Q: What does HSE06 hybrid DFT give for RaCaGe (Pnma)?
A: The computed band gap is 0.69 eV.

Q: What does r2SCAN meta-GGA give for FeNi3Al2 (P-3m1)?
A: The highest magnetic moment on any atom is 3.06 Bohr magnetons, the saturation magnetization is 0.00 T, the Fermi-level spin polarization magnitude is 0.0 % and the energy gain of the FM state over the most stable alternative spin configuration is -43 meV per magnetic atom.

Task: estimate the HSEsol result for Cs2MgBrCl3 (Pnma).
Answer: computed minimum direct band gap 6.01 eV, ρ 3.16 g/cm³ and energy above the lowest-energy combination of other phases 39 meV/atom

Task: estimate the r2SCAN meta-GGA result for CeP (Fm-3m).
Answer: formation energy from the elements -1.77 eV atom⁻¹

Task: estimate the r2SCAN+rVV10 result for NiC4N4H4 (C2/m).
Answer: magnetic moment 0.00 μ_B/atom

Q: What does r2SCAN+U give for PbMnO2 (Pnma)?
A: The highest magnetic moment on any atom is 3.95 Bohr magnetons, the saturation magnetization is 0.00 T and the energy gain of the FM state over the most stable alternative spin configuration is -63 meV per magnetic atom.

Q: What does HSE06 hybrid DFT give for K3Li9Bi4 (Pm-3m)?
A: The computed band gap is 0.29 eV.

Q: What does r2SCAN meta-GGA give for GdSb2O4I (P4/mmm)?
A: The average volume per atom is 17.6 Å³/atom.

Q: What does DFT (PBE) give for CsNdTe2 (R-3m) (remark: 4f moments left out)?
A: The magnetic moment is 0.00 μ_B/atom.

Q: What does r2SCAN+rVV10 give for Rb2C14(CO3) (P-6)?
A: The shear elastic modulus is 65 GPa and the Young's modulus E is 160 GPa.

Q: What does HSE06 hybrid DFT give for MoSi2N4 (P63/mmc)?
A: The computed minimum direct band gap is 2.60 eV.

Q: What does r2SCAN meta-GGA give for Li2MnO2 (Fdd2)?
A: The magnetic moment is 0.00 μ_B/atom.

Task: estimate the r2SCAN meta-GGA result for ReO3-type TiF3.
Answer: magnetic moment 0.25 μ_B/atom

Task: estimate the r2SCAN meta-GGA result for Be2NF (I-42d).
Answer: ρ 2.66 g/cm³ and cohesive energy of the solid 5.22 eV atom⁻¹

Task: estimate the DFT (PBE) result for TmNi4B4 (P42/n).
Answer: formation energy from the elements -0.41 eV atom⁻¹

Task: estimate the DFT (PBE) result for ThGeO4 (I41/a).
Answer: computed band gap 3.95 eV